Simulation summary

formula & space group & system & theory & remark & result \\
\hline
Mg4Mo2O9 & C2/c & (114) surface & r²SCAN & - & E$_{surf}$ 0.95 J/m^2 \\
C$_{8}$F$_{8}$ & I4$_{1}$/a, No. 88 & - & r2SCAN+rVV10 & - & net spin moment 0.00 μB per atom \\
Sc$_{2}$CoCuSn$_{2}$ & Pmc2$_{1}$, No. 26 & - & r²SCAN & - & maximum atomic magnetic moment μ$_{max}$ 1.49 μB; volume magnetization μ$_{0M}$ 0.00 T; absolute DOS spin polarization at E$_{F}$ 0.00 %; FM stabilisation energy against the most favourable competing order -59 meV per magnetic atom \\
(010)-oriented Rb$_{2}$PbO$_{2}$ surface & P$\bar{1}$, No. 2 & - & r2SCAN+rVV10 & - & E$_{surf}$ 0.33 J/m^2 \\
BaAl2Si2 & I4/mmm & (001) surface & r²SCAN & - & E$_{vac}$ − E$_{F}$ 1.55 eV \\
BaSm$_{4}$Si$_{3}$O$_{12}$Se & P6$_{3}$, No. 173 & - & r²SCAN & - & modulus of elasticity in shear 51 GPa; elastic modulus 132 GPa \\
Zn$_{3}$Al$_{2}$S$_{6}$ & R3, No. 146 & - & r²SCAN & - & bulk modulus K 54 GPa \\
Y$_{2}$N & R$\bar{3}$m, No. 166 & - & r²SCAN & - & calculated density 5.02 g cm⁻³; E$_{hull}$ (compound itself excluded from the hull) 78 meV/atom; crystal binding energy relative to isolated atoms 5.57 eV atom⁻¹; electronic density of states at the Fermi level N(E$_{F}$) 0.34 per eV per atom \\
ungemachite (K$_{3}$Na$_{8}$Fe(NO$_{3}$)$_{2}$(SO$_{4}$)$_{6}$·6H$_{2}$O) & - & - & r2SCAN+U+rVV10 & - & bulk modulus K 34 GPa \\
Y4As3S & I4/mmm & (100) surface & r²SCAN & - & E$_{surf}$ 0.71 J/m^2 \\
Al$_{5}$As$_{3}$S$_{3}$ & Cm, No. 8 & - & HSE06+D3 & - & E$_{f}$ -0.81 eV atom⁻¹ \\
Cu2InAlSe2S2 & P1 & - & HSE & - & calculated minimum vertical gap between the valence and conduction bands 1.73 eV; calculated E$_{g}$^SOC 1.71 eV \\
YInO$_{3}$ & R$\bar{3}$, No. 148 & start: r²SCAN & G₀W₀@r2SCAN & - & minimum direct gap from r²SCAN-based G₀W₀ 5.37 eV; smallest vertical gap minus band gap by single-shot GW on r2SCAN orbitals 0.31 eV \\
HgTeSe$_{2}$ & P2$_{1}$/c, No. 14 & - & r2SCAN+rVV10 & - & calculated density 6.97 g cm⁻³; E$_{hull}$ (compound itself excluded from the hull) 51 meV/atom; crystal binding energy relative to isolated atoms 2.25 eV atom⁻¹ \\
Sc3Ni7Si4 & C2/m & (112) surface & r²SCAN & on (112), next to Ni & r2SCAN activation energy for dissociation of adsorbed H$_{2}$ 0.28 eV; r2SCAN saddle-point energy for H$_{2}$ dissociation -0.15 eV \\
Ba$_{3}$Fe$_{2}$O$_{6}$ & I4/mmm, No. 139 & - & r²SCAN & - & net spin moment 0.00 μB per atom \\
LiLaAuGe2 & I-4m2 & (103) surface & RPBE & - & E$_{ad}$ of N using RPBE -0.44 eV \\
(110)-oriented tetragonal CaTiO$_{3}$ surface & I4/mcm, No. 140 & - & r²SCAN & - & E$_{surf}$ 1.24 J/m^2 \\
Ti$_{3}$GeC$_{2}$ & P6$_{3}$/mmc, No. 194 & - & r²SCAN & - & E$_{f}$ -0.95 eV atom⁻¹ \\
(211)-oriented Cu3Au-type ZrIr$_{3}$ surface & - & - & r²SCAN & - & E$_{vac}$ − E$_{F}$ 4.47 eV \\
La$_{11}$Rh$_{4}$In$_{9}$ & Cmmm, No. 65 & - & GGA-PBEsol & - & modulus of elasticity in shear 29 GPa; elastic modulus 74 GPa \\
Ta$_{4}$Fe$_{2}$N & Fd$\bar{3}$m, No. 227 & - & r²SCAN & - & E$_{f}$ -0.53 eV atom⁻¹ \\
Ba$_{3}$Pt$_{2}$Sb$_{3}$ & P$\bar{6}$2m, No. 189 & - & r²SCAN & - & E$_{f}$ -1.08 eV atom⁻¹ \\
K$_{11}$In$_{6}$Bi$_{9}$ & P$\bar{1}$, No. 2 & - & r2SCAN+rVV10 & - & bulk modulus K 22 GPa \\
HgZn2O3 & Fdd2 & - & r²SCAN & - & V/N 13.4 Å³ per atom \\
Ba$_{2}$Ag$_{5}$Sn$_{3}$ & P4mm, No. 99 & - & r2SCAN+rVV10 & - & net spin moment 0.00 μB per atom \\
GdNiGa$_{4}$ & Cmcm, No. 63 & - & r²SCAN & - & net spin moment 0.00 μB per atom \\
NbPdB & Pnma, No. 62 & - & r²SCAN & - & calculated density 9.24 g cm⁻³; E$_{hull}$ (compound itself excluded from the hull) 206 meV/atom; crystal binding energy relative to isolated atoms 6.00 eV atom⁻¹; electronic density of states at the Fermi level N(E$_{F}$) 0.17 per eV per atom \\
Ca$_{3}$Mo$_{2}$O$_{7}$ & Cmc2$_{1}$, No. 36 & - & PBEsol+U, on the structure from r2SCAN, of the electrons alone, at long wavelengths & - & birefringence δ 0.258; refractive index 2.417 \\
Bi$_{2}$IrO$_{6}$ & P4$_{2}$/mnm, No. 136 & - & r²SCAN & - & calculated density 9.25 g cm⁻³; E$_{hull}$ (compound itself excluded from the hull) 57 meV/atom; crystal binding energy relative to isolated atoms 4.20 eV atom⁻¹; electronic density of states at the Fermi level N(E$_{F}$) 0.17 per eV per atom \\
Li$_{4}$TiS$_{4}$ & I$\bar{4}$2m, No. 121 & - & r²SCAN & - & calculated density 1.83 g cm⁻³; E$_{hull}$ (compound itself excluded from the hull) 36 meV/atom; crystal binding energy relative to isolated atoms 4.03 eV atom⁻¹ \\
Cd$_{2}$FeI$_{6}$ & P$\bar{3}$1m, No. 162 & - & r2SCAN+rVV10 & - & bulk modulus K 20 GPa \\